Rb2Pb(SeO3)2 in R-3m by r2SCAN → effective mass of electrons 0.47 m_e